According to HISS, ZrNbAs (I4/mmm) (+1.6% biaxial strain parallel to (001), zero out-of-plane strain) has a lowest zone-centre optic mode frequency (negative when imaginary) of 113.3 1/cm. According to rVV10, CNH₆F (R3m) (ε_biax = +1.5% in the (0001) plane) has a lowest zone-centre optic mode frequency (negative when imaginary) of 132.0 1/cm.